| compound | system | method | shortest C–W distance between the molecule and the surface (C in the molecule, W in the surface) [angstrom] | height of the precursor's Hf relative to the undisturbed layer's topmost non-H atom [angstrom] | Bader net charge of the adsorbate [e] |
|---|---|---|---|---|---|
| clean W(110) | methoxo(methyl)bis(methylcyclopentadienyl)hafnium adsorbed on a full inhibitor layer of (dimethylamino)trimethylsilane (bound by SiMe3(NMe2) → SiC5H14N* + ½ H2; 2.0 per nm²), less one molecule per cell,, slab cell with a surface area of 1.48 nm² | r²SCAN+rVV10 | 2.13 | -0.4 | -1.29 |